DFT results

transition-state theory on HSE06-D3(BJ)//r²SCAN+rVV10 predicts that the reaction O-H* + RuCp2 → O-Ru(C5H5)* + CpH (RuCp2 = bis(cyclopentadienyl)ruthenium) at a full inhibitor layer of butylphosphonic acid (bound by BuPO3H2 + OH* → PC4H10O3* + H2O; 3.4 per nm²) on amorphous SiO2 with 4.1 OH per nm² (1.45 nm² cell, gas at 10 Pa) (remark: not checked against measurements; a structure isn't fully relaxed; from a constrained structure, not a true saddle; one patch of a glass that a learned potential made; the slab has a lower form; with estimated vibrations) has a log10 of the first-order rate constant for reaction of the adsorbed species, in s⁻¹, at 250 °C of -57.0. transition-state theory on optB88-vdW//r²SCAN+rVV10 gives the reaction [C6H4N3]* + MoCl5 → Cl* + [C6H4N3]MoCl4 at a full inhibitor layer of benzotriazole (bound by benzotriazole + NH2* → C6H4N3* + NH3; 3.4 per nm²), less one molecule per cell, on amorphous Si3N4 surface with 4.3 NH2 nm⁻² and 4.3 NH nm⁻² (1.16 nm² surface unit cell, gas-phase pressure of 10 Pa) (remark: not checked against measurements; its edge-sharing tetrahedra may be unusually reactive; one patch of a glass that a learned potential made; the slab has a lower form; with estimated vibrations) a log10 of the first-order rate constant for reaction of the adsorbed species, in s⁻¹, at 400 °C of 5.4.